Simulation summary

r²SCAN predicts that monoclinic Li₄SiGeS₆ (space group Cm) ((001) biaxial strain, ε = +3%) has a computed band-gap energy of 1.72 eV.